Simulation summary

Ta2MoCo (space group Fm-3m), (110) surface, 6.7 Å film | GGA-PBE | total magnetic moment per atom: 0.1 μ_B/atom
orthorhombic TiNiSi₂ (space group Pmmn, #59) | GGA-PBEsol | E_form: -0.6 eV per atom
(100) tetragonal Si₂CGe surface (space group P4̄m2, #115), 15.6 Å film | GGA-PBEsol | electronic density of states near the Fermi level (within about 0.2 eV): 0.110 states/eV per atom
MgZn2-type ZrRu₂, neutral point defect V_Zr, 36-atom cell | GGA-PBEsol | average outward displacement of the defect's nearest neighbors: -0.038 Å | maximum host-atom displacement: 0.273 Å
trigonal SnPt₂S₃Se₃ (space group P3m1, #156), neutral point defect V_Pt (next to 6 S), 36-atom cell, from the pure elements | r2SCAN+D3(BJ) | energy of formation: 5.0 eV
zinc-blende SiGe, point defect P_Ge, 1 in 16 | GGA-PBEsol | theoretical widest gap in the density of states around E_F: 0.465 eV | theoretical electronic gap between occupied and empty levels: 0.000 eV; vs lab value: Si0.5Ge0.5 (alloy, amorphous): optical gap = 1.43 eV (film, hydrogenated a-Si,Ge:H, about 50 at.% Ge, magnetron sputtered, Tauc plot)
(001) orthorhombic AlH₃ surface (space group Pnnm, #58), 8.6 Å film | HSE06@PBE | ionization energy: 6.4 eV
trigonal InGa₃S₄ (space group P3m1, #156), neutral point defect V_Ga (site 1 of 3), 32-atom cell | PBE+rVV10L (remark: doubtful: the moment doesn't fit the electron count, so bands are partly filled on this k-mesh) | total magnetic moment per cell: 0.503 Bohr magnetons | max. atomic spin moment m_s: 0.049 Bohr magnetons